First-principles data

Q: What does LDA give for cubic Ca1 Ga1 H5 [F-43m, No. 216]?
A: The mean electron effective mass is 0.34 m_e.

Task: estimate the r²SCAN result for orthorhombic Al1 O8 Sc1 Ta2 [Imm2, No. 44].
Answer: mean electron effective mass 0.96 m_e

Task: estimate the TASK result for cubic Ag1 Li1 S1 [F-43m, No. 216].
Answer: mean electron effective mass 0.21 m_e

Task: estimate the r²SCAN result for monoclinic Ge1 Si5 Sn2 [Pm, No. 6] (remark: doubtful: the gap is so narrow that the bands may be inverted).
Answer: mean electron effective mass 0.24 m_e

Task: estimate the PBEsol+D3(BJ) result for Ga2BP3 [P3m1].
Answer: mean electron effective mass 0.37 m_e

Task: estimate the r²SCAN result for Ca2ScTaO6 [P4/mmm].
Answer: mean electron effective mass 0.62 m_e

Q: What does WC give for MgLaCuP2 [P3m1]?
A: The mean electron effective mass is 0.50 m_e.

Q: What does r²SCAN give for tetragonal Al2 In1 N4 Sc1 [P-4m2, No. 115]?
A: The mean electron effective mass is 0.29 m_e.

Task: estimate the HSE06 result for trigonal K1 P2 Rb1 Zn2 [P-3m1, No. 164].
Answer: mean electron effective mass 0.19 m_e

Task: estimate the HSE06 result for rhombohedral Bi1 O6 Sc1 Sr2 [R-3, No. 148].
Answer: mean electron effective mass 0.61 m_e

Task: estimate the AK13 result for rhombohedral Ge3 N8 Pb1 Si2 [R3m, No. 160].
Answer: mean electron effective mass 0.19 m_e

Task: estimate the r2SCAN+D3(BJ) result for trigonal B1 Ga1 P2 [P3m1, No. 156].
Answer: mean electron effective mass 0.31 m_e

Q: What does r²SCAN give for orthorhombic Mo1 Se4 Te4 W3 [Pmm2, No. 25] (remark: doubtful)?
A: The mean electron effective mass is 0.72 m_e.

Task: estimate the PBEsol result for hexagonal As1 Na2 P1 Zn2 [P-6m2, No. 187].
Answer: mean electron effective mass 0.08 m_e

Q: What does PBEsol give for rhombohedral Ba2 Cl6 Rb1 Tl1 [R3, No. 146]?
A: The mean electron effective mass is 1.21 m_e.

Q: What does LDA give for cubic K2 O6 Sn1 W1 [Fm-3m, No. 225] (remark: doubtful)?
A: The mean electron effective mass is 1.70 m_e.

Task: estimate the PBEsol result for rhombohedral Be1 Cd3 Se3 Te1 [R3m, No. 160].
Answer: mean electron effective mass 0.10 m_e

Task: estimate the PBEsol result for orthorhombic Lu1 O4 Ta1 [Cmc2_1, No. 36].
Answer: mean electron effective mass 1.70 m_e

Q: What does LDA give for tetragonal O4 Pt1 Sr3 [I4/mmm, No. 139]?
A: The mean electron effective mass is 0.76 m_e.

Task: estimate the rev-vdW-DF2 result for rhombohedral Au3 K1 Na2 P2 [R-3m, No. 166] (remark: doubtful: the gap is so narrow that the bands may be inverted).
Answer: mean electron effective mass 0.22 m_e

Task: estimate the r2SCAN+D3(BJ) result for tetragonal Al1 O2 Rb1 [I-42d, No. 122].
Answer: mean electron effective mass 0.39 m_e

Q: What does optB88-vdW give for Cs2Na2CdP2 [R-3m]?
A: The mean electron effective mass is 0.26 m_e.

Task: estimate the PBEsol result for rhombohedral Au1 P1 Sr2 [R-3m, No. 166].
Answer: mean electron effective mass 0.21 m_e

Q: What does r2SCAN-L give for rhombohedral Br2 Mg1 Sr1 [R-3m, No. 166]?
A: The mean electron effective mass is 0.32 m_e.